{"formula": "GeSi11", "sg": "Pmm2", "case": "neutral H_i, 24-atom cell, Si-rich growth conditions", "xc": "PBE", "formation energy E_f [eV]": 1.4}
{"formula": "Se", "sg": "P3121", "case": "neutral Li_i, in-plane strain: -1% biaxial, plane: (0001), cell size: 27 atoms, μ_i = μ_i(pure element)", "xc": "SevenNet-l3i5+D3(BJ) (machine-learned potential)", "formation energy E_f [eV]": -1.4}